C₅H₆N₂O₅ (P-1, triclinic), under an applied pressure of 4 GPa; r²SCAN0; calculated Eg^dir 4.584 eV
Ge₂H₁₂B₂N₂ (P2₁/c, monoclinic), under an applied pressure of 1 GPa; GW (G0W0@PBEsol); calculated Eg^dir 5.726 eV
Rb2Te5 (C2/m); PBEsol; calculated Eg^dir 0.654 eV
SnSeO5 (C2/c); HSE06; calculated Eg^dir 3.655 eV; median optical transition energy E_med 10.87 eV
B₇NP₆ (I-4m2, tetragonal), +1.5% (001) biaxial strain; HSE06; calculated Eg^dir 1.359 eV
SrO₂ (Pnma, orthorhombic), +0.5% (010) biaxial strain; LDA; calculated Eg^dir 2.743 eV
AlB₅N₆ (P3m1, trigonal), -3.6% (10-10) biaxial strain; vdW-DF-cx; calculated Eg^dir 4.749 eV
SbNS2F6 (C2/m), at 4 GPa; B3LYP; calculated Eg^dir 3.750 eV
BaSr₂AlO₄F (I4/mcm, tetragonal), ε_biax = -2.4% in the (110) plane, all other strains zero; HSE06; calculated Eg^dir 6.291 eV; mh* (harmonic average over directions) 1.691 m₀; energy relative to the unstrained structure 13.75 meV atom⁻¹; mean in-plane stress (negative in compression) -6.563 GPa
CSe₂ (Pbcn, orthorhombic); DD-r²SCANH; calculated Eg^dir 4.259 eV
ZnS₂O₇ (P-1, triclinic); HSE06; calculated Eg^dir 6.933 eV
wurtzite CdS (P6₃mc, hexagonal), -1% (10-10) biaxial strain; HSE06@PBE; calculated Eg^dir 2.129 eV; vs measured: unstrained CdS (hexagonal, P63mc): band gap 2.42 eV
Y₃ScAl₄O₁₂ (Pm, monoclinic); HSE06; calculated Eg^dir 6.767 eV; GH 124.7 GPa; E_Hill 313.5 GPa; Poisson's ratio (Voigt–Reuss–Hill average) 0.257; polycrystalline longitudinal sound velocity 8.635 km/s; aggregate shear-wave velocity VS 4.939 km/s
Zn₄Sn₃SiP₈ (C2, monoclinic); HSE12s; calculated Eg^dir 2.028 eV
Tl₂ZnF₄ (I4/mmm, tetragonal), +1% (001) biaxial strain; GLLB-SC; calculated Eg^dir 6.576 eV
SiSb₄Se₇ (P-3m1, trigonal); r2SCAN; calculated Eg^dir 0.183 eV
post-perovskite Al₂O₃; AM05; calculated Eg^dir 4.588 eV; vs measured: Al2O3 (α, R-3c): band gap 8.7 eV (single crystal)
CdSn₂O₂I₂ (C2/m, monoclinic); HSE06; calculated Eg^dir 2.526 eV
CI₄ (C2/c, monoclinic), under an applied pressure of 8 GPa; RS-DDH; calculated Eg^dir 1.593 eV
RbBiCl₆ (R-3m, rhombohedral); HSE06; calculated Eg^dir 1.940 eV
Pb3Zn3S4Te2 (P3m1); AM05 (remark: doubtful: the gap is so narrow that the bands may be crossed or inverted); calculated Eg^dir 0.976 eV
Ga₆Al₂Se₅S₃ (P3m1, trigonal); GW (G0W0@r²SCAN); calculated Eg^dir 2.790 eV
C12H16CdN2S8 (C2/m), -1.6% biaxial strain in the (010) plane; HSE06+D3(BJ); calculated Eg^dir 2.357 eV
In₇GaSe₄S₄ (P3m1, trigonal), under an applied pressure of 2 GPa; evGW0@PBEsol; calculated Eg^dir 1.299 eV